Computed values

formula  system  functional  remark  quadrupole coupling C_Q of ¹⁷O [MHz]  field-gradient asymmetry η
amorphous InGaZnO4  O atom (bonded to 1 In and 2 Zn; to 1 In and 3 Zn without the defect; 3.24 Å from the defect) at an O vacancy (charge +2; the missing O was bonded to 2 Ga and 1 Zn; nearest metals Zn at 1.6 Å, Ga at 2.3 Å, Ga at 2.3 Å, Ga at 2.6 Å and Ga at 3.2 Å)  r²SCAN  such values missed their lab check; a learned potential made the glass  4.54  0.56